[DFT-LDA] Na2InGaSe4 (I-42m): electron effective mass = 0.14 electron masses